DFT results

We ran LDA on monoclinic SnTiSe4 (P2/m) and found that its cell volume per atom is 22.7 Å³ per atom.
We ran r²SCAN on the (0001) facet of rhombohedral ordered Sn0.5Ge0.5 (R-3m) (14.1 Å film, hydrogen-capped) and found that its electron affinity is 4.36 eV.
We ran GGA-PBE on neutral Mg on the Zn site (site 2 of 2) in monoclinic Zn2CdMg3O6 (Cm) (36-atom cell, from the pure elements) and found that its E_f is -2.43 eV.
When Sn substituting for Al in wurtzite AlP (P63mc) (1 in 18) is calculated with RPBE+D3 (remark: doubtful: it includes the strain energy of another functional's geometry), the substitution energy is 2.03 eV.
When neutral B on the P site (3-fold site) in trigonal InBP2 (P3m1) (36-atom cell) is calculated with GGA-PBEsol, the DOS within ~0.4 eV of EF is 0.138 states/eV per atom.
We ran PBE+D3(BJ) on a (11-20)-oriented film of AlBN2 (about 9 Å thick ({110} on the underlying cubic axes), with As for the outermost N) and found that its ionisation energy is 5.01 eV.
When rhombohedral Ti2Hf2CN3 (R-3m) is calculated with optB88-vdW, the DOS within ~0.4 eV of EF is 0.298 states/eV per atom.
When the (001) facet of ferruccite (sodium borofluoride) (Cmcm) (3.4 Å film) is calculated with CHGNet 0.3.0+D3(BJ) (machine-learned potential), the specific surface energy is 0.25 J/m^2.
When CdTe (zincblende, F-43m) is measured, the formation enthalpy is -0.479 eV/atom. When hexagonal cadmium(II) telluride is calculated with r²SCAN, the ΔHf is -0.56 eV per atom.
When rhombohedral HfNI (hafnium nitride iodide) (R-3m) is calculated with r²SCAN, the calculated minimum direct band gap is 2.541 eV.
When rhombohedral MgCa3LiB3N6 (R-3m) is calculated with rev-vdW-DF2 (remark: doubtful: it includes the strain energy of another functional's geometry), the energy of mixing ΔE_mix (reference states: LiCa4B3N6 and LiMg4B3N6, both in space group Im-3m) is -6.454 meV per atom.
We ran PBE+D3(BJ) on Se substituting for Cl in ZrNCl (R-3m) (1 in 8) and found that its total spin magnetic moment of the cell is 0.967 Bohr magnetons and its max. atomic spin moment ms is 0.299 Bohr magnetons.
When monoclinic AlGaIn2Sb2As2 (Cm) is calculated with WC, the calculated VBM–CBM gap is 0.00 eV.
We ran r²SCAN on a neutral N vacancy in MoN (P63/mmc) (32-atom cell, Mo-rich) and found that its E_f is 0.56 eV.
When a vanadium dopant on a Sn site in trigonal ordered Sn0.25Si0.25Ge0.5 (P3m1) (under +2% of biaxial strain in the (0001) plane, 1 in 9) is calculated with LDA, the DOS within ~0.4 eV of EF is 0.188 states/eV per atom, the spin polarization near EF is 28.92 %, the total spin magnetic moment of the cell is 1.106 Bohr magnetons and the max. atomic spin moment ms is 1.044 Bohr magnetons.
When orthorhombic SnTiP2N6 (Imm2) is calculated with r²SCAN, the vt (polycrystal) is 3.389 km/s and the Debye temperature derived from elastic moduli is 481.0 K.
When a free-standing 2D crystal of trigonal Cd2MgCl6 (P-31m) (2 layers) is calculated with GLLB-SC, the me* is 0.51 m0.
We ran SevenNet-l3i5 (machine-learned potential) on tetragonal Cu2Ni (I4/mmm) and found that its ΔHf is -0.01 eV per atom.
When Ag substituting for Cd (site 3 of 3) in CdHgTe2 (Cm) (1 in 9) is calculated with GGA-PBEsol, the lattice parameter a is 15.21 Å, the lattice parameter b is 4.590 Å, the c is 12.92 Å, the ⟨dNN⟩ (dopant site, 4-fold coordination) is 2.729 Å and the relative change in volume per atom is -1.125 %.
We ran MACE-MPA-0 (machine-learned potential) on the (100) facet of η2-CuAl (5.9 Å film) and found that its specific surface energy is 1.27 J/m^2.
When cubic MnCo3 (Pm-3m) is calculated with GGA-PBEsol (remark: doubtful), the lattice parameter a is 3.425 Å, the calculated density is 9.580 g/cm3, the mean nearest-neighbour (NN) spacing is 2.422 Å and the closest atom–atom distance is 2.422 Å.
Experimentally, Fe2TeO6 (P42/mnm) has an ordered moment of 4.19 μB (for Fe, 4.2 K). When tetragonal Fe2TeO6 (iron(III) tellurate) (P42/mnm) is calculated with GGA-PBE (remark: not the ground state), the DOS within ~0.4 eV of EF is 0.486 states/eV per atom, the spin polarization near EF is -41.40 % and the max. atomic spin moment ms is 2.429 Bohr magnetons.
When a neutral Hf vacancy in HfNbCrN3 (P3m1) (24-atom cell) is calculated with r²SCAN (remark: doubtful: the cells may differ in a second way, such as a distortion that only some of them made, so their differences needn't come from the stated change), the DOS within ~0.4 eV of EF is 0.200 states/eV per atom, the spin polarization near EF is -19.93 %, the total spin magnetic moment of the cell is 10.09 Bohr magnetons and the max. atomic spin moment ms is 2.310 Bohr magnetons.
We ran r²SCAN on a Si dopant on an Al site (site 2 of 4) in monoclinic Al2GaInN4 (Cm) (1 in 8) and found that its substitution energy is 2.34 eV.